We ran optPBE-vdW on a substitutional vanadium impurity at the Ti site in Zr$_{3}$Ti$_{3}$GeSi$_{2}$ (P31m) (1/9 substitution) and found that its density of states within about 0.4 eV of the Fermi energy is 0.765 states/eV per atom.
We ran DFT-LDA on MgPb$_{4}$S$_{4}$Se (Imm2) and found that its CBM effective mass is 0.19 m_e.